Simulation summary

[DD-RSH-CAM] GaAlSb2 (P-4m2), Zr on Ga's site, an ordered alloy: shortest Zr–Sb bond length, q = +1 = 2.79 Å, magnitude of the Zr displacement from its lattice site for defect charge +1 = 0.07 Å, shortest Zr–Sb bond length, q = 0 = 2.78 Å, magnitude of the Zr displacement from its lattice site for defect charge 0 = 0.02 Å